Computed values

ScGe2SbTe5 (No. 156) by rev-vdW-DF2 -> calculated smallest direct gap 0.422 eV
ZnNi3O4 (No. 166), under biaxial strain of +1% in the (0001) plane by mBJ -> largest spin moment on one atom 1.729 μB
ordered In0.5Ga0.5O (No. 187) by LDA (remark: doubtful: it includes the strain energy of another functional's geometry) -> energy of formation -1.44 eV/atom
Cd3In2GeO8 (Cm), -1% uniaxial strain along [100] by LDA -> mean electron mass 0.15 m_e
Fe2PtNi (No. 10), uniaxial strain ε = +1.5% along [010] by LDA -> net moment 1.56 μB/atom
TiNi2Zn (No. 47) by GGA-PBE (remark: without LO-TO splitting) -> top optical phonon 278 cm-1
MnFeCo6 (No. 123) by MACE-MPA-0 (machine-learned potential) -> bulk modulus 144 GPa
MoFeGa2Ge2 (P-4m2), -1.6% uniaxial strain along [100] by PET-OMat-S (machine-learned potential) -> volume 16.0 Å³/atom